DFT results

crystal & space group & theory & result \\
\hline
Al3Ga4Ag2 & P-1, #2 & r2SCAN & interband imaginary permittivity ε″ at 3 eV 11; interband imaginary permittivity ε″ at 5 eV 2.3 \\
Al6ZnAg5 & Cmmm, #65 & r2SCAN & Ag–Al nearest-neighbor distance 2.81 Å; Zn–Al nearest-neighbor distance 2.82 Å; nearest-neighbour Ag–Ag distance 2.85 Å \\
La2BiSb & R-3m & HSE06 & calculated E_gap 0.00 eV \\
Ag2Ba2Te3 & C2/m, #12 & r2SCAN+rVV10 shifted to the HSE06 gap & calculated absorption threshold measured from the band-gap energy 0.25 eV; photon energy at which the direct absorption coefficient reaches 10 μm⁻¹ 2.75 eV; direct absorption coefficient at 589 nm 0.20 per μm; limiting efficiency of a 0.5-micrometre-thick solar cell based on the direct absorption spectrum 16.4 % \\
rubidium copper trichloride & C2/c, #15 & r2SCAN shifted to the HSE06 gap & photon energy at which the direct absorption coefficient reaches 1 μm⁻¹ 2.82 eV; calculated absorption threshold measured from the band-gap energy 0.05 eV; photon energy at which the direct absorption coefficient reaches 10 μm⁻¹ 3.09 eV; direct absorption coefficient at 589 nm 0.00 per μm; limiting efficiency of a 0.5-micrometre-thick solar cell based on the direct absorption spectrum 6.7 % \\
C19H20INO3 & P1, #1 & r2SCAN+rVV10 & N 2p electron count per atom (filled states) 2.8; barycentre of the filled part of the N 2p band referenced to the valence band edge E_v -6.43 eV; I 5p electron count per atom (filled states) 5.7; barycentre of the filled part of the I 5p band referenced to the valence band edge E_v -0.87 eV \\
Mg3Sc2La3 & Immm, #71 & r2SCAN & maximum sphere-projected spin moment 0.30 μ_B \\
PdCuS6 & P-1, #2 & r2SCAN+rVV10 & magnetic moment 0.00 Bohr magnetons per atom \\
KRb2CsBr4 & P2/m, #10 & r2SCAN+rVV10 & Cs 5p electron count per atom (filled states) 6.0; barycentre of the filled part of the Cs 5p band referenced to the valence band edge E_v -6.15 eV; Rb 4p electron count per atom (filled states) 6.0; barycentre of the filled part of the Rb 4p band referenced to the valence band edge E_v -8.77 eV; K 3p electron count per atom (filled states) 6.0; barycentre of the filled part of the K 3p band referenced to the valence band edge E_v -11.69 eV \\
Ni4Mn2Zr3 & P-1, #2 & r2SCAN & Zr 4d electron count per atom (filled states) 3.2; DOS-weighted average of E − E_F over occupied Zr 4d states -2.33 eV; Mn 3d electron count per atom (filled states) 5.7; DOS-weighted average of E − E_F over occupied Mn 3d states -2.73 eV; Ni 3d electron count per atom (filled states) 8.8; DOS-weighted average of E − E_F over occupied Ni 3d states -2.36 eV \\
BiLa6Se5 & C2/m, #12 & r2SCAN+rVV10 & interband imaginary permittivity ε″ at 0.5 eV 44; interband imaginary permittivity ε″ at 0.75 eV 11; interband imaginary permittivity ε″ at 1 eV 5.0; interband imaginary permittivity ε″ at 1.25 eV 2.8; interband imaginary permittivity ε″ at 1.5 eV 2.4; interband imaginary permittivity ε″ at 2 eV 2.5 \\
GaPd3La2As4 & P-4m2, #115 & r2SCAN & volume per atom 20.2 Å^3/atom \\